DFT results

Q: What does rev-vdW-DF2 give for V2MoSe6 in P-6m2 (-1% uniaxial strain along [11-20])?
A: The volume is 20.6 Å^3/atom.

Task: estimate the HSE06 hybrid DFT result for Y2Ni3AlGe4 in No. 115.
Answer: volume 16.3 Å^3/atom

Q: What does rVV10 give for C12H10P2Te2 in P1 (at 2 GPa)?
A: The first-shell Te bond distance (max.) is 2.141 Å and the volume change is -10.65 %.

Q: What does r2SCAN meta-GGA give for Pt2CuAl in Cmmm?
A: The density of electronic states g(E) within roughly 0.2 eV on either side of the Fermi level is 0.278 states/eV per atom, the Fermi-surface average of v_F is 8.056 10⁵ m/s and the energy relative to the P4/mmm phase is 39.45 meV per atom.

Task: estimate the r2SCAN+rVV10 result for MnFeSe2 in No. 115 (+3% [001] uniaxial strain).
Answer: density of electronic states g(E) within roughly 0.2 eV on either side of the Fermi level 0.472 states/eV per atom, Fermi-surface average of v_F 3.563 10⁵ m/s, spin polarization near the Fermi level 0.14 % and highest spin magnetic moment among all atomic sites 2.778 Bohr magnetons

Task: estimate the HSE06 hybrid DFT result for Pb5ZnSe5Te in No. 143.
Answer: calculated VBM–CBM gap 1.05 eV

Q: What does MACE-MPA-0 (machine-learned potential) give for Mg2PbSnSe4 in No. 25?
A: The volume is 25.2 Å^3/atom.

Task: estimate the HSE06 hybrid DFT result for ordered Ga0.2Al0.8As0.4Sb0.6 in No. 119 (biaxially strained by -1% in the (001) plane).
Answer: cell parameter a 4.182 Å, cell parameter along the c axis 30.14 Å, crystallographic density D_x 4.364 g/cc, average nearest-neighbour interatomic distance 2.564 Å, shortest As–X distance (X in the first shell) 2.495 Å and first-shell As bond distance (max.) 2.504 Å